Calculated properties

r²SCAN + Kubo-Greenwood on PBEsol geometries run on Al3Cu2 [P-3m1], randomly distributed Cu vacancies, 6.0 defects per 100 lattice sites, i.e. 15% of the Cu sublattice, static lattice, directionally averaged finished: residual electrical resistivity = 18.4 micro-ohm cm, residual resistivity per unit defect concentration = 3.1 μΩ cm per % of sites
LDA + Kubo-Greenwood on PBEsol geometries run on Mo [Im-3m], random distribution of Cr on the Mo sublattice, c = 6.0/100 per lattice site, FM starting guess, static ions, averaged over current directions, 1/ρ = 1/ρ_↑ + 1/ρ_↓ (remark: the extrapolation to zero broadening is over 20% unsure; spin mixing could raise it) finished: residual electrical resistivity = 1.1 micro-ohm cm, residual resistivity per unit defect concentration = 0.18 μΩ cm per % of sites
LDA + Kubo-Greenwood on PBEsol geometries run on Al3Sc [Pm-3m], randomly placed W atoms on Al sites, 12.0 per 100 lattice sites, or 16% of the Al sites, atoms at rest, averaged over directions finished: residual electrical resistivity = 162 micro-ohm cm, residual resistivity per unit defect concentration = 13 μΩ cm per % of sites
LDA + Kubo-Greenwood on PBEsol geometries run on Al [Fm-3m], random distribution of Ti on the Al sublattice, 2.9 defects per 100 lattice sites, static lattice, directionally averaged finished: residual electrical resistivity = 14.1 micro-ohm cm, residual resistivity per unit defect concentration = 4.9 μΩ cm per % of sites
r²SCAN + Kubo-Greenwood on PBEsol geometries run on CoSi2 [Fm-3m], randomly placed Sn atoms on Si sites, 2.9 per 100 lattice sites, or 4% of the Si sites, atoms at rest, averaged over directions (remark: the extrapolation to zero broadening is over 20% unsure) finished: residual electrical resistivity = 4.1 micro-ohm cm, residual resistivity per unit defect concentration = 1.4 μΩ cm per % of sites
PBEsol + Kubo-Greenwood run on Cu [Fm-3m], randomly placed Ni atoms on Cu sites, 5.8 per 100 lattice sites, atoms at rest, averaged over directions finished: residual electrical resistivity = 4.2 micro-ohm cm, residual resistivity per unit defect concentration = 0.73 μΩ cm per % of sites
LDA + Kubo-Greenwood on PBEsol geometries run on Rh [Fm-3m], randomly placed Zr atoms on Rh sites, 2.9 per 100 lattice sites, atoms at rest, averaged over directions finished: residual electrical resistivity = 8.4 micro-ohm cm, residual resistivity per unit defect concentration = 2.9 μΩ cm per % of sites
r²SCAN + Kubo-Greenwood on PBEsol geometries run on TiSi2 [Fddd], random distribution of Ta on the Ti sublattice, 11.9 defects per 100 lattice sites, i.e. 36% of the Ti sublattice, static lattice, directionally averaged (remark: the extrapolation to zero broadening is over 20% unsure) finished: residual electrical resistivity = 13.4 micro-ohm cm, residual resistivity per unit defect concentration = 1.1 μΩ cm per % of sites
PBEsol + Kubo-Greenwood run on Ta [Im-3m], randomly placed Sn atoms on Ta sites, 6.0 per 100 lattice sites, atoms at rest, averaged over directions finished: residual electrical resistivity = 40.6 micro-ohm cm, residual resistivity per unit defect concentration = 6.8 μΩ cm per % of sites
PBEsol + Kubo-Greenwood run on Al2Au [Fm-3m], disorder due to antisite defects, degree of long-range order η = 0.00, 1 for perfect order, 0 for a random alloy, no lattice vibrations, isotropic average (remark: not checked against measurements; the lattice partly rebuilt itself on relaxing; a cell changed shape, which a film might not allow; not fully relaxed) finished: residual electrical resistivity = 77.1 micro-ohm cm
r²SCAN + Kubo-Greenwood on PBEsol geometries run on Al2Cu [I4/mcm], random distribution of Mg on the Al sublattice, 2.9 defects per 100 lattice sites, i.e. 4% of the Al sublattice, static lattice, directionally averaged finished: residual electrical resistivity = 7.0 micro-ohm cm, residual resistivity per unit defect concentration = 2.4 μΩ cm per % of sites
r²SCAN + Kubo-Greenwood on PBEsol geometries run on Ir [Fm-3m], randomly placed Nb atoms on Ir sites, 5.8 per 100 lattice sites, atoms at rest, averaged over directions (remark: spin-orbit coupling, which is left out, would probably raise it) finished: residual electrical resistivity = 17.1 micro-ohm cm, residual resistivity per unit defect concentration = 3.0 μΩ cm per % of sites
LDA + Kubo-Greenwood on PBEsol geometries run on a-Ru60W15C25, quenched from the liquid, stationary atoms (remark: the same calculation in r2SCAN missed its lab check on glasses; some light atoms bonded to each other; a learned potential made the glass) finished: ρ0 = 130 micro-ohm cm
PBEsol + Kubo-Greenwood run on Ta2N [P-3m1], random distribution of W on the Ta sublattice, 12.1 defects per 100 lattice sites, i.e. 18% of the Ta sublattice, static lattice, directionally averaged finished: residual electrical resistivity = 25.9 micro-ohm cm, residual resistivity per unit defect concentration = 2.1 μΩ cm per % of sites